DFT results

| crystal | space group | case | method | remark | result |
|---|---|---|---|---|---|
| a-InZnO (In:Zn = 2:1) | - | O atom (bonded to 3 In; 2.75 Å from the defect) at interstitial H (charge +1; as a hydroxyl; nearest metals Zn at 2.3 Å, In at 2.6 Å, In at 2.7 Å, In at 2.8 Å and In at 2.8 Å) | LAK on r2SCAN geometries | such values missed their lab check; a learned potential made the glass | ¹⁷O C_Q 3.07 MHz |
| Mg2Cu | Fddd | with a the shortest axis and c the longest | TASK | not checked against measurements | total Fermi surface area, summed over both spins 18.9 Å⁻²; average carrier speed at the Fermi level 9.67 ×10⁵ m/s; density of states at the Fermi level 0.237 states/(eV atom) |
| TiCl4 + HI → TiCl3I + HCl TS (protolysis, gas phase) | - | reaction path with spin multiplicity 1 | ωB97X-D3(BJ) | - | unsigned imaginary frequency νi 567 1/cm; Hirshfeld fragment charge (first reactant) -0.04 e |
| GaN (wurtzite), Y content 16.7% of cation sites | - | (0001)-oriented film at +1% biaxial strain, single Ga40Y8N48 special quasirandom structure | LDA | not checked against measurements | vL along c at constant D 6.98 km s⁻¹ |